Computed values

Formula & Symmetry & System & Functional & Result \\
\hline
rhombohedral ordered AlP$_{0.25}$Sb$_{0.75}$ & R3m & - & DFT-PBEsol & calculated smallest direct gap 0.250 eV \\
tetragonal RuPt$_3$Al$_4$ & P4/mmm & - & DFT-r2SCAN & mean atomic volume 14.0 Å³ per atom \\
rhombohedral IrCo$_2$NiGa$_4$ & R$\bar{3}$m & - & DFT-PBEsol & magnetic moment 0.17 μB/atom \\
orthorhombic V$_3$RhPt$_4$ & Amm2 & at 16 GPa & DFT-r2SCAN & lattice parameter a 4.311 Å; cell parameter along the b axis 5.317 Å; c-axis lattice parameter 9.366 Å; density ρ 16.03 g/cm3; mean nearest-neighbour distance 2.628 Å; d$_{min}$(Pt–first shell) 2.619 Å \\